Calculated properties

1. BaBe2N2 in I4/mcm, (001) surface: r2SCAN meta-GGA ionization potential 1.23 eV
2. AlInP₄Tl₂ (100) in I4̄: r2SCAN+rVV10 ionization potential 5.32 eV
3. YSc2Ge6SbTe12 in C2/m, (110) surface: r2SCAN meta-GGA ionization potential 4.94 eV
4. HgMgS₂ (011̄2) in R3̄m: r2SCAN meta-GGA ionization potential 6.04 eV
5. In₂SSbSe (0001) in P3̄m1: r2SCAN+rVV10 ionization potential 5.02 eV
6. Ca₇O₁₀Sc₂ (103) in P1̄: r2SCAN meta-GGA ionization potential 4.49 eV
7. BaN₂Sn (112̄3) in R3̄m: r2SCAN meta-GGA ionization potential 2.86 eV
8. Ag₂BiF₄I (001) in P4/mmm: r2SCAN meta-GGA ionization potential 5.60 eV